Simulation summary

Formula & Space group & Functional & Remark & Formation energy from the elements [eV/atom] \\
\hline
A15 Nb3Si & Pm-3n & DFT (PBE) & - & -0.36 \\
MnReGe2 & P2_1 & SevenNet-l3i5 (machine-learned potential) & - & -0.06 \\
LiIr & P-6m2 & RPBE & doubtful: it includes the strain energy of another functional's geometry & -0.23 \\
La4S3OTe2 & C222 & DFT (PBEsol) & - & -2.06 \\